Calculated properties

DFT-r2SCAN predicts that K2I3Br (space group C2/m, monoclinic) has a calculated band gap Eg of 2.07 eV.
r2SCAN+SOC predicts that Ti3VC3 (space group Cmcm) has a density of electronic states g(E) within roughly 0.4 eV on either side of the Fermi level of 0.428 states/eV per atom.
DFT-HSE06 predicts that calcium metasilicate-walstromite has a unit-cell parameter a of 6.683 angstrom, a cell length b of 6.730 angstrom and a c-axis lattice parameter of 9.342 angstrom.
DFT (LDA) predicts that La5Se4S (space group I4/mmm, tetragonal) has a calculated band gap Eg of 0.00 eV.